Computed values

compound & symmetry & method & lowest optical phonon at the zone centre (negative if imaginary) [cm⁻¹] \\
\hline
HfTi$_{8}$ & #38 & PET-MAD-S 1.6 (machine-learned potential) & 69.51 \\